DFT results

crystal  space group  theory  atomic volume [Å³ per atom]
SrZnH (strontium zinc hydride)  Cmcm  r2SCAN+rVV10  21.4